Calculated properties

- WSiC2 (R3m), neutral Si vacancy, 28-atom cell, from the pure elements: PBE (remark: doubtful: it includes the strain energy of another functional's geometry) formation energy 3.38 eV
- bcc Fe: PBE density of states within about 0.2 eV of the Fermi level 0.926 states/eV per atom, mean Fermi velocity 4.214 10⁵ m/s, spin polarisation near the Fermi level 45.61 %, largest spin moment on one atom 2.119 μB; vs expt.: ordered moment 2.18 μB (for Fe, spin moment, 3d plus 4s, neutron diffraction)
- FeCo4 (I4/mmm): MACE-MPA-0 (machine-learned potential) bulk modulus 161 GPa
- Pt3TeSe5 (P3m1), neutral Se-on-Te antisite, 36-atom cell, from the pure elements: r2SCAN+D3(BJ) formation energy -0.17 eV
- SnSi4C3Ge2 (Cm), v_{Si}^{0} defect (site 2 of 4), 30-atom cell, from the pure elements: SevenNet-l3i5 (machine-learned potential) formation energy -0.25 eV
- PbSe (Cmcm), nanosheet, 4 layers: rev-vdW-DF2 cleavage energy 0.46 J/m²
- GeSn3Si2N8 (Pm): WC (remark: doubtful: it includes the strain energy of another functional's geometry) energy of mixing from GeSi5N8 and GeSn5N8 in the Pm structure 71.90 meV/atom
- B19 MoIr(001) surface, 9.7 Å film: r2SCAN work function 5.07 eV